Calculated properties

Within DD-PBE0 on HSE06 geometries, an oxygen–silicon defect pair (O_As–Si_As) in cubic GaAs (charge -1, spin 1/2, about C1 symmetry, nucleus: As with 4 Ga at 2.44 to 2.47 Å, 2.47 Å from the atom with the most spin) (remark: this charge is never the stable one) is found to have a net spin within the atom's Voronoi cell of 0.051 electrons.
Within LAK on r²SCAN geometries, a Ga atom (bonded to 4 O; 3.56 Å from the defect) at interstitial H (charge -1; as a hydroxyl; nearest metals Ga at 2.4 Å, Ga at 2.6 Å, Ga at 2.6 Å, Ga at 2.7 Å and Ga at 2.8 Å) in amorphous Ga2O3 (remark: such values missed their lab check; a learned potential made the glass; metals trap two of the electrons; includes a lasting rearrangement of the glass) is found to have a C_Q(⁷¹Ga) of 5.3 MHz.
Within harmonic transition-state theory on optB88-vdW//rev-vdW-DF2, the reaction HCOOH* → HCO* + OH* on Ir(111) precovered with 1.9 (MeCp) per nm² (slab area 1.61 × 10⁻¹⁴ cm² per cell) (remark: the same calculation in rev-vdW-DF2 missed its lab check on clean surfaces' barriers) is found to have a log10 of the rate constant of the forward reaction in s⁻¹ at 200 °C of 8.4, a log10 of the rate constant of the forward reaction in s⁻¹ at 300 °C of 8.9, a log10 of the rate constant of the forward reaction in s⁻¹ at 400 °C of 9.3 and a 300 °C reverse rate constant per site at unit coverages, log10(k/s⁻¹) of 8.9.
Within LAK ΔSCF on r²SCAN geometries, an O atom (of a hydroxyl; neighbours Ga at 1.91 Å (which has 4 O), Ga at 1.95 Å (5 O); H at 0.992 Å; 0.99 Å from the defect) at interstitial H (charge +1; as a hydroxyl; nearest metals Ga at 2.3 Å, Ga at 2.5 Å, Ga at 2.6 Å, Ga at 2.7 Å and Ga at 2.9 Å) in amorphous ternary oxide containing indium and gallium in a mole ratio of 1 to 5 (remark: a learned potential made the glass; without the cell's charged background, about 0.2 eV higher per unit of positive charge) is found to have a ΔEB(O 1s) with respect to the pristine-film O average of 1.70 eV.
GaP (F-43m) with Cd replacing 3.12% of the Ga atoms (7.7×10²⁰ cm⁻³) (periodic neutral impurities, r2SCAN lattice of the undoped host, spin-orbit coupling neglected) was studied in HSE06 on r²SCAN geometries (remark: not checked against measurements), where its energy separation of the L valley from the lowest conduction band minimum in the undoped crystal equals 0.240 eV, its change from undoped to doped in the band-edge-referenced energy of the L conduction valley equals -0.015 eV, its energy separation of the Γ valley from the lowest conduction band minimum in the undoped crystal equals 0.508 eV and its change with doping in the energy of the zone-centre valley relative to the conduction band edge equals 0.004 eV.
Within binary-encounter-Bethe (BEB) theory on G0W0 levels//ωB97X-D3(BJ), gaseous MoOCl(OiPr) (name: chloro(isopropoxo)oxomolybdenum) (remark: not checked against measurements) is found to have a peak electron-impact total ionization cross section (TICS) of 19.9 Å² and an incident electron energy at maximum ionization cross section of 78 eV.
Within r²SCAN on HSE06 geometries, a calcium–silicon defect pair (Ca_Zr–Si_Zr) in monoclinic ZrO2 (charge -1, spin 1/2, about C1 symmetry, nucleus: Zr with 7 O at 2.07 to 2.28 Å, 2.18 Å from the atom with the most spin) (remark: this charge is never the stable one; the isotropic part lacks core polarization; in a test radical the isotropic part was over 25% off the all-electron value) is found to have a ⁹¹Zr anisotropic hyperfine coupling constant b (A∥ = a + 2b) of -2.00 MHz.
solid Sn(S2CNEt2)4 (molecular solid, C2/c, 2 f.u. per primitive cell) was studied in rev-vdW-DF2 (remark: this method missed its lab check on differences between like compounds; probably too high, as the crystal has no thermal expansion or disorder), where its ΔS_sub(298 K, 1 bar) equals 333 J/(mol K).
Within r2SCAN, Ni interstitial at a threading edge dislocation in hexagonal GaN (space group P6_3mc) (Burgers vector 1/3⟨11-20⟩, line along [0001], glide plane (1-100), core structure: 5/7 ring, one defect per 10.4 Å of line) (remark: this method missed its lab check in Si; an electronic state is unsure) is found to have a binding energy to the dislocation, positive if they attract, Fermi level 51% of the way up the gap, charge 0 at the core and +1 in the bulk of 4.20 eV, a defect–dislocation interaction energy at defect charge q = +1, with attraction counted as positive of 4.14 eV and a defect–dislocation interaction energy at defect charge q = 0, with attraction counted as positive of 4.48 eV.
Within r²SCAN+rVV10//rev-vdW-DF2, the reaction HCOOH* → CHOH* + O* on Ru(10-15) precovered with 2.2 TMM per nm² (1.35 nm² cell, tmm: trimethylenemethane) (remark: not checked against measurements; the layer rearranges into a lower form than its reference; an adsorbed state may be short-lived; the layer has a lower arrangement that the search missed; the search may have missed a lower arrangement of the layer) is found to have a reaction energy for separately adsorbed reactants and products of -0.69 eV.
Within r²SCAN on HSE06 geometries, a germanium–magnesium defect pair (Ge_In–Mg_In) in bixbyite In2O3 (space group Ia-3) (charge +1, spin 1/2, on the In site with 6 O at a mean 2.18 Å and the In site with 6 O at a mean 2.19 Å, about C1 symmetry, nucleus: In with 6 O at 2.16 to 2.32 Å, 2.32 Å from the atom with the most spin) (remark: a lower, rearranged state exists) is found to have an e²Qq/h of ¹¹⁵In of 162 MHz and a net spin within the atom's Voronoi cell of -0.005 electrons.
Within HSE06, a silicon–fluorine defect pair (Si_C–F_i) in 4H-SiC (space group P6_3mc) (C(k) site, total magnetization 0 μ_B (q = +3) and 1 μ_B (q = +2)) (remark: one charge is never the lowest (negative U)) is found to have a mass-weighted displacement ΔQ between charge states +3 and +2 of 3.46 amu^½ Å and a maximum displacement of any atom between the q = +3 and q = +2 geometries of 0.39 Å.
Zinc diffusion via vacancies in trigonal Ta2C (space group P-3m1) (substitutional on the Ta site, paired with V_Ta) was studied in optB86b-vdW on r²SCAN geometries (remark: not checked against measurements), where its solute–vacancy binding energy (positive = attractive) equals 0.83 eV.
Within r2SCAN, an ordered alloy with B on 1 of 8 N sites in TiN (space group Fm-3m) (neutral Ti8N7B cell of symmetry Fm-3m, in tension along [100], other stresses relaxed) is found to have a true tensile stress σ at ε = 1% of 4.92 GPa, a true tensile stress σ at ε = 2.5% of 11.3 GPa, a true tensile stress σ at ε = 5% of 19.7 GPa, a true tensile stress σ at ε = 7.5% of 25.5 GPa, a true tensile stress σ at ε = 10% of 29.0 GPa and a true tensile stress σ at ε = 12.5% of 30.5 GPa.
Within r²SCAN with semicore states, an O atom (bonded to 4 In at 2.07 to 2.37 Å) in amorphous ternary oxide containing indium and zinc in a mole ratio of 5 to 1 (defect-free, melt-quenched sample 4) (remark: such values missed their lab check; a learned potential made the glass) is found to have a C_Q (e²qQ/h) of ¹⁷O of 2.18 MHz.
the reaction CHOH* → CH* + OH* on Mo/Si-terminated tetragonal MoSi2(110) was studied in RPBE//rev-vdW-DF2 (remark: not checked against measurements), where its reaction energy for separately adsorbed reactants and products equals -1.87 eV.